rev-vdW-DF2 gives AlH(acac) adsorbed on Al/Sc-terminated Al3Sc(111) (acac: acetylacetonate) a shortest bond between an Al atom of the adsorbate and an Al atom of the surface of 2.63 Å, a shortest adsorbate-to-substrate Al–Sc bond distance of 2.76 Å, a shortest adsorbate-to-substrate H–Sc bond distance of 2.11 Å, a maximum C–C bond distance in the adsorbate of 1.49 Å, an intramolecular Al–O bond length of the adsorbed species of 1.83 Å and an intramolecular C–O bond length of the adsorbed species of 1.30 Å.

rev-vdW-DF2 predicts that Al(Me-amd) adsorbed on Al-terminated θ-CuAl2(001) precovered with 10.9 Al per nm² (1.46 nm² cell, Me-amd: N,N'-dimethylacetamidinate) (remark: the surface itself rearranges) has a shortest bond between an Al atom of the adsorbate and an Al atom of the surface of 2.66 Å, a shortest adsorbate-to-substrate N–Al bond distance of 1.93 Å, an intramolecular Al–N bond length of the adsorbed species of 1.94 Å, a longest C-N bond length in the adsorbate of 1.47 Å and a r(C–C) within the adsorbate of 1.51 Å.